Calculated properties

When SrCu₂Te₂ (strontium copper telluride) in I4/mmm is calculated with DFT-HSE06 (remark: without LO-TO splitting), the highest optical phonon frequency at Γ is 138 cm^-1. When LaBaS₂F in P4/nmm is calculated with DFT-PBEsol (remark: without LO-TO splitting), the highest optical phonon frequency at Γ is 365 cm^-1. We ran PET-MAD-S 1.6 (machine-learned potential) on Ag4SnSb in P4/mmm (+1.5% biaxial strain in the (110) plane, other dimensions held) (remark: without LO-TO splitting) and found that its highest optical phonon frequency at Γ is 136 cm^-1. When InBiO₄ (indium bismuth oxide) in C2/c is calculated with DFT-PBEsol (remark: without LO-TO splitting), the highest optical phonon frequency at Γ is 611 cm^-1. We ran r2SCAN+D3(BJ) on SnTeS₄ in P2/m (remark: without LO-TO splitting) and found that its highest optical phonon frequency at Γ is 331 cm^-1. When the Nb-Cu compound Nb₇Cu in P4/mmm is calculated with DFT-PBEsol (remark: without LO-TO splitting), the highest optical phonon frequency at Γ is 249 cm^-1. When the Rh-Pt compound RhPt₅ in C2/m (ε = +3.6% along [100], all other strain components zero) is calculated with DFT-PBEsol (remark: without LO-TO splitting), the highest optical phonon frequency at Γ is 193 cm^-1. When CsSr2O6I in R-3 is calculated with DFT (LDA) (remark: without LO-TO splitting), the highest optical phonon frequency at Γ is 664 cm^-1. We ran rVV10 on Hf₂ZrSnSe₈ (hafnium zirconium tin selenide) in C2/m (remark: without LO-TO splitting) and found that its highest optical phonon frequency at Γ is 219 cm^-1. We ran r2SCAN+D3(BJ) on B3 MgSe ((001) biaxial strain, ε = -1.5%) (remark: without LO-TO splitting) and found that its highest optical phonon frequency at Γ is 288 cm^-1. We ran DFT-PBEsol on InAl3P4 in Pmm2 (on the lattice of InAl3As4) (remark: without LO-TO splitting) and found that its highest optical phonon frequency at Γ is 381 cm^-1. We ran SevenNet-l3i5 (machine-learned potential) on SnGe3 in R-3m (+1% uniaxial strain along [11-20]) (remark: without LO-TO splitting) and found that its highest optical phonon frequency at Γ is 221 cm^-1.